Calculations on a Zn atom (bonded to 4 O; 3.55 Å from the defect) at an O vacancy (charge +2; the missing O was bonded to 3 In; nearest metals In at 2.1 Å, In at 2.2 Å, In at 2.6 Å, In at 2.7 Å and Zn at 3.6 Å) in a-InGaZnO (In:Ga:Zn = 3:1:2) with r²SCAN (remark: such values missed their lab check; a learned potential made the glass) yield a C_Q(⁶⁷Zn) of 24.4 MHz and a quadrupolar asymmetry parameter η$_{Q}$ of 0.60.

Calculations on C on N's site next to C on Si's site in β-Si3N4 (P63/m) (charge +2, spin 1/2, on the N site with 3 Si at a mean 1.73 Å, about Cs symmetry, nucleus: N with 3 Si at 1.73 to 1.76 Å, 3.04 Å from the atom with the most spin, mean of 2 alike) with HSE yield a p-projected spin magnetization within the atom's PAW sphere of 0.013 electrons.

With PBEsol + non-self-consistent spin-orbit coupling on rescaled r2SCAN geometries, we obtain for PtSi (platinum silicide) (#62) (remark: not checked against measurements) an area-normalised bulk conductance in the ballistic limit ([001] direction, 300 K) of 0.390 ×10¹⁵ S/m².

With r²SCAN, we obtain for Cl occupying a Cu site at the coincidence-site-lattice Σ5 (310)[001] symmetric tilt boundary in θ-CuAl$_{2}$ (one impurity atom per 0.91 nm²) (remark: not checked against measurements) a ΔW$_{sep}$ per solute atom (Rice-Wang), solute at the most stable site of either fracture surface, negative for embrittlement of -3.40 eV, a ΔW$_{sep}$ per unit area with the solute on its preferred fracture surface, at the most stable site of -0.60 J m-2 and a free surface segregation energy E$_{seg}$ (bulk CuAl$_{2}$ substitutional reference, solute in its lowest-energy site on either fracture surface, exothermic negative) of -4.02 eV.

With ωB97M-V/SMD//B3LYP-D4, we obtain for the aqueous etch step in which HF cleaves the Si-O bond of Si(OH)$_{2}$-O in the ring cluster Si(OH)$_{2}$O(SiH$_{2}$O)$_{2}$ used to model strained SiO$_{2}$ (3 additional explicit water molecules, 1 M etchant, associative mechanism) (remark: this method missed its lab check) a gas-phase electronic component of the free-energy barrier at 25 °C of 3.3 kJ mol⁻¹, a continuum solvation contribution to the Gibbs energy of activation at 25 °C of -13.8 kJ mol⁻¹, a ΔZPE‡ at 25 °C of 8.7 kJ mol⁻¹, a thermal contribution to the activation enthalpy (excluding zero-point energy) at 25 °C of -2.3 kJ mol⁻¹ and a ΔG‡ − ΔH‡ at 25 °C (entropic term, −TΔS‡) of 56.5 kJ mol⁻¹.

Calculations on the gas-phase dissociative ionization e⁻ + BCl(OEt) → B(OEt)⁺ + Cl + 2 e⁻ with PBE0-D3(BJ)//ωB97X-D3(BJ) (remark: not checked against measurements) yield a thermodynamic energy threshold E$_{thr}$ at 0 K of 12.02 eV.

Calculations on the etch step (*O)SiF3 + CF2(g) → SiF3-CF2-*O (CF2 inserting into the Si-O back bond; once the site has reacted with 2 HF) on SiO$_{2}$(101) (α-cristobalite, 4.9 F/nm²) (1.63 nm² supercell) with r2SCAN+rVV10 yield an out-of-plane dipole change per cell with the reaction products still adsorbed (relative to the surface before reaction, positive outwards) of 0.08 e Å.

With ωB97X-D3(BJ), we obtain for gaseous RuHCl⁺ (quartet, cation of: chlorohydridoruthenium) a harmonic frequency 1 of 3 (lowest to highest) of 494 cm^-1, a harmonic frequency 2 of 3 (lowest to highest) of 596 cm^-1 and a harmonic frequency 3 of 3 (lowest to highest) of 2210 cm^-1.

With r²SCAN, we obtain for substitutional Cl on the O site in amorphous In-Zn-O (In:Zn = 5:1) (for E$_{F}$ at the conduction band minimum and ½Cl$_{2}$ and ½O$_{2}$ reservoirs, at the oxygen site formerly bound to indium at 2.10, 2.11 and 2.15 Å) (remark: a learned potential made the glass; not checked against measurements; one site in one model; may include the glass's own relaxation; in a larger cell the conduction band may take its electrons; includes a lasting rearrangement of the glass) an E$_{f}$ (q = -1) of 4.19 eV.

Calculations on a Zn atom (bonded to 4 O at 1.89 to 2.06 Å) in low-density amorphous InGaZnO$_{4}$ (4.75 g/cm³) (defect-free, melt-quenched sample 3) with r2SCAN with semicore states (remark: such values missed their lab check; a learned potential made the glass) yield a C_Q(⁶⁷Zn) of 27.0 MHz.

With optB86b-vdW on r2SCAN geometries, we obtain for vacancy-assisted Al migration in W$_{2}$C (ditungsten carbide) (#162) (replacing tungsten, with a tungsten-site vacancy as its partner) (remark: not checked against measurements; activation energies built on it missed their lab check) an E$_{m}$ along [001] of 2.64 eV, an upper limit on the migration energy for diffusion in all three dimensions of 3.01 eV and a highest transition-state energy among the impurity hops, referenced to the ground-state impurity–vacancy complex of 1.02 eV.

Calculations on an F atom (bonded to Si of the surface; F-surface Si 1.60 Å) of reacted F2 (split into 2 × F (on Si)) on Cl-terminated Si(100)-(2×1) (one Cl per dimer atom) (at a coverage of 0.85/nm²) with r2SCAN ΔSCF on r2SCAN+rVV10 geometries (remark: not checked against measurements; other products may be lower) yield a F 1s binding energy shift relative to F bonded to F in gas-phase F$_{2}$ of -5.67 eV, an initial-state (IS) contribution to the F 1s core-electron binding energy (CEBE) shift from F bound to another F atom in gaseous F$_{2}$ of -2.68 eV and a final-state contribution to the F 1s core-level shift relative to F bonded to F in gas-phase F$_{2}$ of -2.99 eV.

With r2SCAN+rVV10, we obtain for HF adsorbed on hydroxylated α-Al2O3(1-102), with 4.1 terminal OH and 4.1 bridging OH per nm² (coverage 0.82 per nm², reacted: split into F (on Al) and H (on O), 1 F-H bond opened) a shortest adsorbate–surface F–Al distance of 1.75 Å, a shortest adsorbate–surface H–O distance of 0.98 Å and a shortest hydrogen bond donated by surface O-H groups, H···F distance of 1.79 Å.

Calculations on reacted butanal (turned into C4H9O (with H from the slab, on Si)) on Si$_{0.5}$Ge$_{0.5}$(100)-(2×1):H with one H per dimer atom (at a coverage of 0.82/nm²) with r2SCAN on r2SCAN+rVV10 geometries (remark: one random arrangement of the alloy; other products may be lower) yield a ΔVL on adsorption with respect to the adsorbate-free substrate of -0.12 eV.

With optB88-vdW//r2SCAN+rVV10, we obtain for MoCl5 adsorbed on a full inhibitor layer of butylphosphonic acid (bound by BuPO3H2 + OH* → PC4H10O3* + H2O; 4.7 per nm²), less one molecule per cell, on a-Ta$_{2}$O$_{5}$ with a surface OH coverage of 4.7 per nm² (1.27 nm² surface unit cell) (remark: not checked against measurements; includes a rearrangement of the surface; one patch of a glass that a learned potential made; the reference layer relaxed to a lower form; the slab has a lower form) a molecular adsorption energy, E(surface + molecule) − E(surface) − E(molecule) of -1.29 eV.

Calculations on thermal ALD of WSi$_{2}$ on Si-terminated tetragonal WSi$_{2}$(112) using WOCl$_{4}$ and then SiH$_{3}$N(CH$_{3}$)$_{2}$ (doses: 10 Pa for 2 s then 100 Pa for 10 s, with 5 s purges) with a mean-field microkinetic model on RPBE//rev-vdW-DF2 (worse than guessing on published processes) (remark: this model missed its lab check; some by-products' volatility is assumed; saturation is unsure, as dense layers rebuild the surface; no growth of WSi2, with solid SiO2 favoured; that may be false, as this functional puts deposition too far uphill; not yet steady) yield a net growth per cycle (GPC) of Si at 200 °C of 0.0069 atoms/nm², a net growth per cycle (GPC) of W at 200 °C of 0.00 atoms/nm², a net growth per cycle (GPC) of Si at 300 °C of 0.073 atoms/nm², a net growth per cycle (GPC) of W at 300 °C of 0.027 atoms/nm², a net growth per cycle (GPC) of Si at 400 °C of 0.32 atoms/nm² and a net growth per cycle (GPC) of W at 400 °C of 0.052 atoms/nm².